Compound; Symmetry; Case; Method; Seebeck coefficient at 300 K (doping 1e+18 per cm³) [μV/K]; Seebeck coefficient at 300 K (doping 1e+19 per cm³) [μV/K]; Seebeck coefficient at 300 K (doping 1e+20 per cm³) [μV/K]; Seebeck coefficient at 300 K (doping 1e+21 per cm³) [μV/K]
PtAlTaO₆; P4₂nm, no. 102; holes in the valence band; HSE06 + SOC; 745; 547; 348; 149